DFT results

Task: estimate the r2SCAN meta-GGA result for orthorhombic Mg₂Pd₂Ga(001) surface [Immm].
Answer: surface energy 0.89 J/m²

Q: What does r2SCAN meta-GGA give for α-dicalcium silicate(022̄1) surface [P3̄m1] (remark: may be polar)?
A: The surface energy is 1.19 J/m².

Task: estimate the r2SCAN meta-GGA result for cubic Zr₃Zn₃N(111) surface [Fd3̄m].
Answer: surface energy 1.80 J/m²

Q: What does r2SCAN meta-GGA give for monoclinic CaGe₃Se₄(110) surface [Pm]?
A: The surface energy is 0.28 J/m².

Task: estimate the r2SCAN meta-GGA result for the (11-20) surface of Fe2Co2Ge [R-3m].
Answer: surface energy 2.00 J/m²

Q: What does r2SCAN+rVV10 give for orthorhombic AgMgGaTe₃(301) surface [C222₁]?
A: The surface energy is 0.47 J/m².

Q: What does r2SCAN+rVV10 give for orthorhombic Y₃BeGe₂(001) surface [Pnma]?
A: The surface energy is 1.38 J/m².

Task: estimate the r2SCAN+rVV10 result for tetragonal ordered In₀.₇₅Ga₀.₂₅Sb(211) surface [I4̄2m].
Answer: surface energy 0.66 J/m²

Q: What does r2SCAN meta-GGA give for orthorhombic Sr₂Rh₅B₄(021) surface [Fmmm]?
A: The surface energy is 1.66 J/m².

Task: estimate the r2SCAN meta-GGA result for hexagonal CuAs(101̄0) surface [P6₃/mmc].
Answer: surface energy 0.49 J/m²

Task: estimate the r2SCAN meta-GGA result for tetragonal Fe₅GeB₂(103) surface [I4/mcm].
Answer: surface energy 2.12 J/m²

Q: What does r2SCAN meta-GGA give for fluorite-type nickel disilicide(331) surface (spin-paired calculation)?
A: The surface energy is 1.24 J/m².

Q: What does r2SCAN meta-GGA give for tetragonal Ta₄NiAl(310) surface [P4/mcc] (spin-paired calculation)?
A: The surface energy is 2.94 J/m².

Task: estimate the r2SCAN meta-GGA result for the (021) surface of BeGeSbP [Cc] (remark: may be polar).
Answer: surface energy 0.84 J/m²

Task: estimate the r2SCAN meta-GGA result for monoclinic Sr₂AuTaO₆(010) surface [P2₁/m].
Answer: surface energy 1.11 J/m²

Task: estimate the r2SCAN+rVV10 result for the (01-15) surface of Pb3CdSe4 [R-3m].
Answer: surface energy 0.45 J/m²

Q: What does DFT (PBEsol) give for hexagonal LaPd₅(101̄1) surface [P6/mmm]?
A: The surface energy is 1.63 J/m².

Task: estimate the r2SCAN meta-GGA result for monoclinic InCrCl₆(101̄) surface [C2].
Answer: surface energy 0.29 J/m²

Q: What does r2SCAN meta-GGA give for schafarzikite-type MnSb₂O₄(100) surface?
A: The surface energy is 0.41 J/m².

Task: estimate the r2SCAN meta-GGA result for monoclinic CaBe₂Te₃(021) surface [Cc].
Answer: surface energy 0.35 J/m²

Task: estimate the r2SCAN meta-GGA result for orthorhombic Y₂FeCo₂(010) surface [Cmce].
Answer: surface energy 1.26 J/m²

Task: estimate the r2SCAN meta-GGA result for orthorhombic KTb₂CuSe₄(130) surface [Cmcm].
Answer: surface energy 0.43 J/m²

Q: What does r2SCAN+rVV10 give for tetragonal In₄Te(210) surface [I4/m]?
A: The surface energy is 0.43 J/m².

Task: estimate the r2SCAN+rVV10 result for the (31-42) surface of S [R-3].
Answer: surface energy 0.17 J/m²

Q: What does r2SCAN meta-GGA give for triclinic Al₂₃B₅₀(101̄) surface [P1̄]?
A: The surface energy is 1.92 J/m².

Q: What does r2SCAN+rVV10 give for trigonal CaZn₂As₂(202̄1) surface [P3̄m1]?
A: The surface energy is 0.80 J/m².

Q: What does r2SCAN meta-GGA give for monoclinic HgAuTeF(102) surface [P2₁/m]?
A: The surface energy is 0.33 J/m².

Q: What does r2SCAN meta-GGA give for cubic ordered AlSb₀.₁₂₅As₀.₈₇₅(100) surface [F4̄3m]?
A: The surface energy is 1.12 J/m².

Q: What does r2SCAN meta-GGA give for the (101) surface of ZnIn2SnAs4 [I-42m]?
A: The surface energy is 0.69 J/m².

Task: estimate the r2SCAN meta-GGA result for the (10-12) surface of NaGeSbTe3 [P3m1].
Answer: surface energy 0.19 J/m²

Q: What does r2SCAN+U give for the (310) surface of DyFeO3 [Pm-3m] (remark: perhaps lowered by a distortion)?
A: The surface energy is 0.37 J/m².

Task: estimate the r2SCAN+rVV10 result for rhombohedral ordered Cd₀.₈Zn₀.₂Te(112̄0) surface [R3m].
Answer: surface energy 0.36 J/m²